wurtzite GaSb (P63mc) by r²SCAN => D<sub>calc</sub> 5.516 g/cm3, mean NN distance 2.652 angstrom, unit-cell edge length a 4.321 angstrom, lattice parameter c 7.128 angstrom, mean bond length between the Ga site and its 4 nearest neighbours 2.655 angstrom; vs measured: GaSb (cubic, F-43m): density = 5.613 g/cm³ (298 K)
Fe7InN2 (P4/mmm) by WC => magnetic moment 1.25 Bohr magnetons per atom
V<sub>3</sub>Nb<sub>5</sub> (P4/mmm) by PBEsol+SOC => computed electronic band gap 0.00 eV
SrAuAs (P-6m2) by TM => formation energy from the elements -0.86 eV per atom
Fe5Pt4Pd (Pmmm) by EAM (force field) => bulk modulus B<sub>0</sub> 202 GPa
γ-TiAl by PBEsol+DMFT => maximum PM-phase persistent d-shell moment 0.309 Bohr magnetons, largest instantaneous d-shell magnetic moment 1.660 Bohr magnetons, quasiparticle mass enhancement factor m*/m<sub>b</sub> 1.301
KSbBr4 (C2/m) by SevenNet-0+D3(BJ) (machine-learned potential) => formation energy from the elements -1.25 eV per atom
BaPd<sub>3</sub>Ge (Imma) by PET-OMat-S (machine-learned potential) => volume per atom 22.5 Å³ per atom
Sc<sub>3</sub>Au<sub>2</sub>Al<sub>2</sub>Zn<sub>2</sub> (Cm) by r2SCAN+SOC => average DOS within approximately ±0.2 eV of the Fermi level 0.447 states/eV per atom
Ta<sub>4</sub>CoCu<sub>3</sub>Al<sub>4</sub> (Amm2), at 10 GPa by MACE-MPA-0 (machine-learned potential) => volume per atom 13.7 Å³ per atom
KVCl<sub>6</sub> (F-43m), +2% uniaxial strain along [111] by r²SCAN (remark: doubtful) => direction-averaged hole mass m<sub>h</sub> (harmonic mean) 1.648 m_0
C<sub>2</sub>H<sub>8</sub>NO<sub>2</sub>P (P2<sub>1</sub>/c) by HSE06+D3 => computed minimum direct energy gap 7.180 eV
MnFe<sub>6</sub>Pd (Pmm2) by r²SCAN => D<sub>calc</sub> 8.171 g/cm3, mean NN distance 2.487 angstrom, unit-cell edge length a 2.962 angstrom, cell parameter along the b axis 4.170 angstrom, lattice parameter c 8.168 angstrom, mean bond length between the Pd site and its 8 nearest neighbours 2.574 angstrom
Zr<sub>4</sub>SnC<sub>2</sub>Se (P-6m2), -2.25% biaxial strain in the (0001) plane by LDA => computed electronic band gap 0.00 eV
Pd<sub>4</sub>Ag (R-3m), -1% uniaxial strain along [11-20] by r²SCAN => E<sub>strained</sub> − E<sub>unstrained</sub> 0.678 meV atom⁻¹, stress along the uniaxial loading direction (positive for tension) -1.512 GPa
Ca2Hf2S3O3 (Fmm2) by r²SCAN => volume per atom 17.7 Å³ per atom
Mg4Mo3WN8 (Imm2) by MGGAC => direction-averaged hole mass m<sub>h</sub> (harmonic mean) 0.428 m_0
ordered GaTe0.25Se0.25S0.5, free-standing 2D crystal by GGA-PBEsol (remark: doubtful) => conduction band minimum below the vacuum level 4.07 eV
Pt<sub>2</sub>ZnSi<sub>2</sub> (P-3m1), at 8 GPa by HSE => computed electronic band gap 0.00 eV
PbO (Fm-3m) by PET-OMAD-S (machine-learned potential) => bulk modulus B<sub>0</sub> 85 GPa; vs measured: PbO (phase not stated): bulk modulus = 23.1 GPa
Hf3Al (Pm-3n) by PET-MAD-S 1.6 (machine-learned potential) => bulk modulus B<sub>0</sub> 101 GPa
ScIn<sub>3</sub>S<sub>6</sub> (R-3), +1% biaxial strain in the (10-10) plane by GGA-PBEsol (remark: doubtful) => direction-averaged hole mass m<sub>h</sub> (harmonic mean) 0.833 m_0
CaB<sub>2</sub>Se<sub>4</sub> (Cccm) by HSE (remark: doubtful) => direction-averaged hole mass m<sub>h</sub> (harmonic mean) 0.509 m_0
BaSe2Te (P-421m) by HSE => computed minimum direct energy gap 1.861 eV